Q: What does r2SCAN meta-GGA give for an H atom (of a hydroxyl; nearest O at 0.972 and 2.20 Å; its O has Zn at 1.95 Å (which has 4 O), Zn at 2.11 Å (5 O), In at 2.35 Å (5 O)) at interstitial H (charge -1; as a hydroxyl; nearest metals Zn at 2.4 Å, Zn at 2.5 Å, In at 2.7 Å, In at 2.8 Å and Ga at 3.2 Å) in a-InGaZnO4 (cooling rate 270 K/ps) (remark: such values missed their lab check, which had only other elements; a learned potential made the glass; metals trap two of the electrons, and in HSE06 such forms are almost never as stable as charge +1)?
A: The ²H C_Q is 0.280 MHz and the quadrupolar asymmetry parameter ηQ is 0.01.